Computed values

Calculations on an O atom (bonded to 1 In, 1 Ga and 2 Zn at 1.90 to 2.17 Å) in amorphous InGaZnO4 cooled from the melt at 270 K/ps (quenched sample no. 2, free of defects) with r²SCAN with semicore states (remark: such values missed their lab check; a learned potential made the glass) yield a ¹⁷O quadrupolar coupling constant C_Q of 2.81 MHz.